First-principles data

BaHfAs2 (R-3m), (11-20) surface, 8.0 Å film by r²SCAN → ionisation energy 3.47 eV
Ga4Al2AsSb5 (C2), (100) facet, 12.8 Å film by HSE06 → ionisation energy 5.05 eV
ThAsS (P4/nmm), (100) facet, 7.9 Å film by HSEsol (remark: doubtful: this k-mesh is coarse for a metal) → ionisation energy 4.68 eV
InAlPAs (Cm), (010) facet, 8.2 Å film by sX-LDA → ionisation energy 5.79 eV
LaYCu2O4 (P-3m1), (11-20) surface, 7.3 Å film by HISS+SOC → ionisation energy 5.17 eV
beta-tricalcium dinitride, (10-10) facet, 5.3 Å film by TASK → ionisation energy 1.77 eV
Ca2CrN3 (P-1), (100) facet, 9.4 Å film by HSE06 → ionisation energy 3.23 eV
Al5As3Sb2 (Cm), (010) facet, 8.3 Å film by GGA-PBEsol → ionisation energy 5.14 eV
SrScAgTe3 (P21/m), (001) facet, 9.5 Å film by AM05 → ionisation energy 4.97 eV
Hf3S4SeTe (Cm), nanosheet, 2 layers by r2SCAN+D3(BJ)-ATM → ionisation energy 5.38 eV
Cd3S2Se (Cc), (010) surface, 10.9 Å film by r²SCAN → ionisation energy 6.10 eV
In5GaSb6 (C2), (100) facet, 20.5 Å film by GGA-PBEsol → ionisation energy 4.49 eV
AsSeCl (C2/m), nanosheet, 2 layers by HSE06+D3 → ionisation energy 6.42 eV
SrTeF6 (C2/m), (100) surface, 8.9 Å film by HSE06 → ionisation energy 8.37 eV
Cs2KI3, (11-20) thin film, about 10 Å thick ({110} on the underlying cubic axes), with Tl for the outermost Cs by GGA-PBEsol → ionisation energy 5.57 eV
CoC4N2H4Cl2 (Cmmm), nanosheet, 2 layers by HSE06 → ionisation energy 6.49 eV
InAlAsSb (Pmn21), (110) facet, 15.0 Å film by N12-SX → ionisation energy 5.11 eV
In2Ga3AsSb4 (Imm2), (010) surface, 4.4 Å film by HISS → ionisation energy 5.27 eV
CaTiO3 (R-3), (10-11) surface, 17.4 Å film by GGA-PBEsol → ionisation energy 5.04 eV
MgCd3STe3 (P3m1), (11-20) surface, 6.7 Å film by r²SCAN → ionisation energy 5.74 eV
PdGeS3 (Cmc21), nanosheet, 1 layer by LDA → ionisation energy 5.74 eV
ReTe2, sheet by GGA-PBEsol → ionisation energy 4.61 eV
Ga3AlBAs5 (Imm2), (100) surface, 3.8 Å film by r2SCAN+D3(BJ) → ionisation energy 5.23 eV
RbCa2Cl5 (Immm), (100) facet, 4.2 Å film by HSE06 → ionisation energy 7.55 eV